DFT results

| compound | symmetry | theory | volume [Å³ per atom] |
|---|---|---|---|
| Tl3CdSr4 | I4/mmm | DFT-r2SCAN | 33.4 |
| LaCsSe4 | P4/nbm | r²SCAN+rVV10 | 31.4 |